Compound	Symmetry	Theory	Result	observed
scheelite-type strontium molybdate	-	Boltzmann equation in r2SCAN	wave-like tunneling fraction of the lattice thermal conductivity at 300 K from the Boltzmann transport equation with r2SCAN 7.48 %; lattice thermal conductivity anisotropy ratio κ_max/κ_min at 300 K (BTE, r2SCAN) 1.17; lattice thermal conductivity along the least conductive direction at 300 K (BTE, r2SCAN) 3.31 W m-1 K-1; mean relative phonon linewidth at 300 K (BTE, r2SCAN) 2.13 %; lattice thermal conductivity (κxx + κyy + κzz)/3 at 300 K (r2SCAN, BTE) 3.69 W m-1 K-1; direction-averaged κL (r2SCAN, 300 K, 50 nm grains) 2.6 W m-1 K-1	thermal conductivity 4.1 W/(m K) (scheelite, single crystal, along c)
orthorhombic Mn2Ag3Ba4O4S4(001)	Ibam	DFT-r2SCAN	E_vac − E_VBM 5.44 eV	-
tetragonal CdCu2Cl4	P-42m	perturbation theory (r2SCAN)	high-frequency dielectric constant ε∞ used in the AMSET calculation 3.8	-
rhombohedral Hf3YN4	R-3m	DFT-r2SCAN	incompressibility 251 GPa	-
orthorhombic SnTiO4	Cmmm	PBEsol, harmonic	PBEsol frequency of the lowest zone-center optical mode (imaginary given as negative) -107 1/cm; PBEsol maximum zone-center phonon frequency without the nonanalytic term 761 1/cm; PBEsol-calculated frequency of the lowest-lying cell-doubling phonon (negative for an unstable mode) -95 1/cm; most negative imaginary-mode wavenumber calculated with the PBEsol functional (0 if none) -107 1/cm; maximum phonon frequency (PBEsol) 786 1/cm	-
monoclinic zinc metasilicate pyroxene	-	DFT-r2SCAN	phonon thermal conductivity κph in the direction where it is highest, from the Boltzmann equation with r2SCAN at 300 K 5.98 W m-1 K-1	-
orthorhombic GaCa3As3	Pnma	DFT-r2SCAN	largest longitudinal-mode acousto-optic figure of merit 45.92 10⁻¹⁵ s³/kg; max. Brillouin FOM (n⁷p²/ρv) 510.2 10⁻⁹ m² s/kg; orientation-averaged dn/dp 3.61 10⁻³ per GPa; largest stress-optical coefficient 23.44 per TPa	-
delafossite CoCuO2	-	DFT-r2SCAN	phononic thermal conductivity κph parallel to the crystallographic a axis at 300 K from the BTE at the r2SCAN level 108.04 W m-1 K-1; BTE-calculated b-direction phonon thermal conductivity κph at 300 K in r2SCAN 108.04 W m-1 K-1; c-axis lattice thermal conductivity at 300 K from the Boltzmann transport equation with r2SCAN 109.96 W m-1 K-1; phonon mean free path at 50% cumulative lattice thermal conductivity at 300 K (BTE, r2SCAN) 136.2 nm; isotopically pure average lattice thermal conductivity at 300 K (r2SCAN, BTE) 111.22 W m-1 K-1; four-phonon (4ph) share of scattering among the phonons responsible for heat transport at 300 K from the Peierls–Boltzmann equation in r2SCAN 12.3 %	-